La2Ti2SiO9 (space group C2/m) by HSE06 -> enthalpy of formation -3.4 eV atom⁻¹
monoclinic Zn3GeTe2F6 (space group C2) by r2SCAN -> enthalpy of formation -1.9 eV atom⁻¹
monoclinic Cd3SnPb2As3Sb3 (space group Cm) by rev-vdW-DF2 (remark: doubtful: it includes the strain energy of another functional's geometry) -> enthalpy of formation 0.1 eV atom⁻¹
monoclinic CoAu3Cu2Sn6 (space group C2/m) by r2SCAN+rVV10 -> enthalpy of formation -0.1 eV atom⁻¹
monoclinic Ti2WMoC4 (space group C2/m) by r2SCAN -> enthalpy of formation -0.6 eV atom⁻¹
Ga5PAs3Sb (space group Cm) by SG4 (remark: doubtful: it includes the strain energy of another functional's geometry) -> enthalpy of formation -0.2 eV atom⁻¹
monoclinic Ag2GeS3 (space group Cc) by r2SCAN -> enthalpy of formation -0.3 eV atom⁻¹ [measured: Ag2GeS3 (Cmc21): formation enthalpy -198 kJ/mol, or -0.342 eV/atom (298 K, EMF)]
orthorhombic Ga5AlP5Sb (space group Pmm2) by rSCAN (remark: doubtful: it includes the strain energy of another functional's geometry) -> enthalpy of formation -0.5 eV atom⁻¹